{"formula": "clean Al(111) surface after addition of 7.3 F/nm²", "case": "recoil ejection of AlF from the surface, individual trajectory after a 9.413 eV surface-normal kick toward the vacuum on AlF as a whole, linked to the slab by 3 Al–F bonds, its Al located 1.58 Å below the uppermost atom, 0.83 nm² cell at 0 K", "xc": "r2SCAN molecular dynamics", "kinetic energy of the AlF along the normal (at 129.48 fs) [eV]": 0.78}